Computed values

r²SCAN predicts that the C11b MoSi2(110) / 7.1 F atoms per nm² / C11b MoSi2(110) junction (listed from the bottom up, close-packed rows parallel) (remark: an idealized interface; a lower structure may exist) has an average Bader charge of F atoms in the interlayer of -0.81 e, a minimum F–Si separation of 1.61 Å and a minimum F–Mo separation of 2.08 Å.
r²SCAN gives the hcp Ru(0001) / hcp Ru(0001) interface with 12.3 F atoms per nm² inserted (listed from the bottom up, close-packed rows parallel) (remark: an idealized interface) an average Bader charge of F atoms in the interlayer of -0.67 e and a minimum F–Ru separation of 2.05 Å.
r²SCAN predicts that the face-centred cubic Rh(111) / F / face-centred cubic Rh(111) stack with F at 3.6 × 10¹⁴ cm⁻² (listed from the bottom up, close-packed rows parallel, the two leads aligned) (remark: an idealized interface) has an average Bader charge of F atoms in the interlayer of -0.64 e and a minimum F–Rh separation of 2.07 Å.